Computed values

Q: What does RPBE on rescaled r2SCAN geometries give for the Al-Ti complex formed by replacing two Ru atoms with one Al and one Ti in Ru (ruthenium metal) (P6₃/mmc) (96-site supercell, pair separation 2.79 Å, lattice-site separation 2.71 Å, 4 common host neighbors) (remark: the same calculation in r2SCAN missed its lab check on indium's pairs in Cu and Ag)?
A: The E_bind (> 0 attractive, < 0 repulsive) is -0.132 eV.